Calculated properties

## α-Ga2O3 (space group #167), Zn on the Ga site, charge +1, 2 unpaired electrons
r2SCAN meta-GGA results
distance from Zn to O (the 3 nearest O): 1.97 Å
distance from Zn to O (the 4th to 6th nearest O): 2.09 Å